crystal, space group, system, functional, volume per atom [Å³ per atom]
Rh3 Sb1 Zn2, "P-3m1, #164", [11-20] axis strained uniaxially by +3%, r²SCAN+SOC, 15